At the r2SCAN+rVV10 level, S1 Te1 Ti1 (P3m1) shows a ΔE_f of -1.19 eV/atom.
According to r2SCAN meta-GGA, Ge2 Nd1 Ni1 Ru1 (P4/nmm) has a ΔE_f of -0.70 eV/atom.
According to rev-vdW-DF2, Bi4 Pt3 Te2 (P31m) has a ΔE_f of -0.27 eV/atom.
According to r2SCAN meta-GGA, As1 Pd1 Pm1 (P6_3/mmc) has a ΔE_f of -1.34 eV/atom.